HISS predicts that a Si vacancy with added 3 H near the interface of SiO2 on 4H-SiC(11-20) (site 2.3 Å into 4H-SiC from slab interface 1) (remark: one site in one model; one charge is only metastable; the same calculation in HSE06 missed its lab check) has a transition level above valence band of 4H-SiC (+1/0) of -0.08 eV.
r²SCAN gives interstitial H near the interface of Al2O3 on 4H-SiC(0001) (0.4 Å into the amorphous Al2O3 from interface 2, the C face, (000-1), of 4H-SiC against Al2O3, bonded to 1 C at charge +1, bonded to 1 C at charge -1) (remark: one site in one model; one charge is only metastable; includes a wider rearrangement of the stack; the same calculation in HSE06 missed its lab check) a transition level above valence band of 4H-SiC (+1/-1) of -0.02 eV.